First-principles data

A Ga atom (bonded to 4 O; 3.49 Å from the defect) at interstitial H (charge -1; as H on metal; nearest metals Ga at 1.6 Å, Ga at 2.0 Å, Ga at 2.5 Å, Ga at 3.1 Å and Zn at 3.4 Å) in amorphous Ga-Zn oxide (Ga:Zn = 2:1) was studied in r²SCAN (remark: not checked against measurements; a learned potential made the glass; usually not the lowest form at this charge; without the cell's charged background, about 0.2 eV higher per unit of positive charge; with the core hole its sign may differ), where its ΔEB(Ga 1s, initial state) with respect to the pristine-film Ga average equals 0.13 eV and its Ga 1s BE shift (initial state only, same atom, defective minus pristine) equals 0.01 eV.